| formula | symmetry | functional | remark | E_form [eV/atom] | expt. |
|---|---|---|---|---|---|
| Li3Ag2AuAt6 | No. 157 | HSE06 | - | -0.93 | - |
| CuBi3O6 | P2/m | HSE06 | - | -0.88 | - |
| ZrFe4Pd | No. 216 | vdW-DF-cx | doubtful: it includes the strain energy of another functional's geometry | -0.19 | - |
| MgY2ScAs | No. 123 | HSE06 | - | -0.51 | - |
| Ta4Ti2C3 | No. 156 | HSE06 | doubtful: it includes the strain energy of another functional's geometry | -0.76 | - |
| TiHf2S4Se2 | No. 164 | rVV10 | - | -1.44 | - |
| Zr2IrNi3 | No. 166 | TM | doubtful: it includes the strain energy of another functional's geometry | -0.54 | - |
| TaVMoRu | No. 99 | MACE-MPA-0 (machine-learned potential) | - | -0.28 | - |
| KCd2InSe4 | No. 121 | HSE06 | doubtful: it relaxed to a cell whose proportions differ from the given one's by over 8% | -0.83 | - |
| LiPbSb | P4/nmm | mBEEF | - | -0.35 | - |
| ScAsS | No. 129 | LDA | - | -1.58 | - |
| MgPtCuGa | No. 216 | HSE06 | - | -0.59 | - |
| Mg4MnSe2Te3 | No. 44 | r²SCAN+rVV10 | not the ground state | -1.08 | - |
| Hf2Co3Al | No. 65 | PBEsol | - | -0.44 | - |
| ordered MgSbS2Br0.5Cl0.5 | No. 8 | MACE-MPA-0 (machine-learned potential) | - | -0.98 | - |
| Cu2ZnSiS2Te2 | No. 5 | vdW-DF-C09 | - | -0.33 | - |
| V2SiMoC4 | No. 156 | PBEsol | - | 0.19 | - |
| sodium lanthanum oxide (NaLaO2) | No. 160 | r2SCAN | - | -2.81 | - |
| Ti2GeN | P63/mmc | WC | - | -1.48 | - |
| Hf3SSeTe4 | P3m1 | r²SCAN+rVV10 | - | -1.21 | - |
| Mg4Pt2GaGe | No. 187 | r2SCAN | - | -0.67 | - |
| Hf2TiS2Se4 | No. 156 | r²SCAN+D3(BJ) | - | -1.57 | - |
| ordered Ga0.625Al0.375N | No. 160 | r²SCAN+rVV10 | doubtful: it includes the strain energy of another functional's geometry | -1.06 | - |
| Ba2Bi2O7 | No. 74 | PBEsol | - | -1.74 | - |
| CdPo | F-43m | OFR2 | - | -0.28 | - |
| LiZnSbO4 | No. 82 | AM05 | - | -1.34 | - |
| MgZnIn | No. 216 | PBEsol | - | -0.06 | - |
| GaAl2BN4 | No. 6 | optPBE-vdW | - | -1.06 | - |
| Pt3Ge2 | No. 164 | PET-MAD-S 1.6 (machine-learned potential) | - | -0.34 | - |
| NiAu3 | No. 194 | HSE06 | doubtful: it includes the strain energy of another functional's geometry | 0.14 | - |
| rubidium tribromide (RbBr3) | No. 2 | optB86b-vdW | doubtful: it includes the strain energy of another functional's geometry | -1.20 | RbBr3 (Pnma): formation enthalpy = -100 kcal/mol (298 K) |
| Ag2ZnGeS3Se | Cm | PET-OMat-S+D3(BJ) (machine-learned potential) | - | -0.38 | - |